Calculated properties

[GGA-PBEsol] RbTlS [C2/m], neutral Tl vacancy, 36-atom cell, from the pure elements (remark: doubtful: it relaxed to a cell whose proportions differ from the given one's by over 8%): formation energy = 1.04 eV
[HSE] tetragonal TiNb₂ [I4/mmm]: density of states within about 0.4 eV of the Fermi level = 1.302 states/eV per atom
[rev-vdW-DF2] monoclinic ordered W₀.₈Mo₀.₂GeSi [Cm], neutral missing Ge atom (next to 2 Ge, 3 Si and 5 W), 30-atom cell, from the pure elements (remark: doubtful: it includes the strain energy of another functional's geometry): formation energy = 1.23 eV
[r²SCAN+D3(BJ)] tetragonal Eu₃Bi₂S₄F₄ [I4/mmm], two-dimensional structure, 1 layer: spin polarisation near the Fermi level = 90.17 %, largest spin moment on one atom = 6.718 μB
[GGA-PBEsol] K2Po [Fm-3m]: calculated widest gap near the Fermi level = 1.624 eV, calculated gap between filled and empty levels = 1.624 eV
[r²SCAN] (112̄0) hexagonal Ti₂In surface [P6₃/mmc], 9.4 Å film: density of states within about 0.2 eV of the Fermi level = 1.366 states/eV per atom
[GGA-PBEsol] tetragonal AgAlO₂ (silver aluminate) [I4̄2d]: formation energy = -1.88 eV/atom
[GGA-PBEsol] trigonal Sc₃Zn₄Si₂ [P31m]: density of states within about 0.4 eV of the Fermi level = 0.364 states/eV per atom